Within r2SCAN meta-GGA, monoclinic B4Co3Mn (Pm) is found to have a mass density of 7.30 g cm⁻³, an energy relative to the most stable decomposition products of 56 meV atom⁻¹, an E_coh of 5.55 eV per atom and a density of states at the Fermi level of 0.44 per eV per atom.
Within r2SCAN meta-GGA, TaVO5 (Pnma) is found to have a mass density of 4.50 g cm⁻³, an energy relative to the most stable decomposition products of -37 meV atom⁻¹ and an E_coh of 6.67 eV per atom.
Within r2SCAN meta-GGA, orthorhombic Ag4Al7CaLa2 (Immm) is found to have a mass density of 5.33 g cm⁻³, an E_coh of 3.69 eV per atom and a density of states at the Fermi level of 0.344 per eV per atom.
In the lab, Sc2Te3 (phase not stated) shows a density of 5.29 g/cm³ and a cohesive energy of 4.38 eV per atom (heats of formation). Within r2SCAN meta-GGA, orthorhombic Sc2Te3 (Fddd) (non-spin-polarized) is found to have a mass density of 5.17 g cm⁻³ and an E_coh of 4.42 eV per atom.
CsCl-type IrSc was studied in r2SCAN meta-GGA, where its mass density equals 11.88 g cm⁻³, its energy relative to the most stable decomposition products equals -122 meV atom⁻¹, its E_coh equals 6.70 eV per atom and its density of states at the Fermi level equals 0.19 per eV per atom.
rhombohedral Au17Ca2 (R-3m) was studied in r2SCAN meta-GGA, where its mass density equals 15.29 g cm⁻³, its energy relative to the most stable decomposition products equals 22 meV atom⁻¹, its E_coh equals 3.55 eV per atom and its density of states at the Fermi level equals 0.23 per eV per atom.
Within r²SCAN+rVV10, trigonal Mg5SeTe4 (P3m1) is found to have a mass density of 3.71 g cm⁻³, an energy relative to the most stable decomposition products of 19 meV atom⁻¹ and an E_coh of 3.28 eV per atom.
Within r2SCAN meta-GGA, tetragonal FeGa2Se4 (P-42m) is found to have a mass density of 5.00 g cm⁻³, an energy relative to the most stable decomposition products of 3 meV atom⁻¹ and an E_coh of 3.54 eV per atom.